[RPBE] individual N atom on the (100) surface of Fe: shortest adatom–Fe bond length at the saddle point of the hop with the lowest activation energy = 1.81 Å, height h at the TS of the most favorable hop, above the top atom of the clean surface = 0.23 Å, Bader charge in the transition state (TS) of the easiest hop = -1.15 e, abs(m_s) of the adatom from Hirshfeld partitioning, saddle point of the lowest-barrier hop = 0.04 μB